Calculated properties

With r2SCAN, from the optical spectrum, we obtain for La3Pt4In7 in C2/m a plasma energy of the free electrons of 3.15 eV. With r2SCAN, from the optical spectrum, we obtain for TiW$_{3}$ in Immm a plasma energy of the free electrons of 5.78 eV. Calculations on Sr$_{2}$Nb$_{5}$O$_{9}$ in P4/mmm with r2SCAN, from the optical spectrum yield a plasma energy of the free electrons of 3.09 eV. With r2SCAN, from the optical spectrum, we obtain for Fe13Co2 in C2/m a plasma energy of the free electrons of 6.00 eV. Calculations on SmCuAl in P-62m (wavelength: 555, thickness: 10) with PBEsol, from the optical spectrum yield a plasma energy of the free electrons of 2.79 eV. Calculations on Ta5V in Cmmm with r2SCAN, from the optical spectrum yield a plasma energy of the free electrons of 5.60 eV. With r2SCAN, from the optical spectrum, we obtain for Co$_{5}$Ni$_{3}$Al$_{18}$ in Cm a plasma energy of the free electrons of 3.42 eV. Calculations on Sc$_{11}$Ru$_{4}$ in Fm-3m with r2SCAN, from the optical spectrum yield a plasma energy of the free electrons of 1.64 eV. Calculations on Pd6Te in R-3m with r2SCAN, from the optical spectrum yield a plasma energy of the free electrons of 4.63 eV. Calculations on Sc3IrZn2 in P-3m1 with r2SCAN, from the optical spectrum yield a plasma energy of the free electrons of 2.98 eV. With r2SCAN, from the optical spectrum, we obtain for Ca$_{2}$LaCu$_{6}$ in Imma a plasma energy of the free electrons of 3.53 eV. Calculations on D022 titanium trialuminide with r2SCAN, from the optical spectrum yield a plasma energy of the free electrons of 4.41 eV.